According to GFN1-xTB (tight binding), rhombohedral Bi2InTe4 (space group R3m) (R3m order with 10% unlike pairs) (remark: doubtful: it includes the strain energy of another functional's geometry) has an energy relative to the R-3m order with 40% unlike pairs of 59.48 meV/atom.